DFT results

| formula | symmetry | system | lab value | theory | result |
|---|---|---|---|---|---|
| NbAlO<sub>4</sub> | Pbcn, No. 60 | +2.4% biaxial strain parallel to (001) | unstrained NbAlO4 (C2/m): static permittivity = 12 (ceramic, at microwave frequency) | r²SCAN+D3(BJ)-ATM | ε(0) 100.3 |
| CuAl | P4/mmm, No. 123 | - | CuAl (η2, C2/m): formation enthalpy = -39.9 kJ/mol | PBE | formation energy -0.15 eV per atom |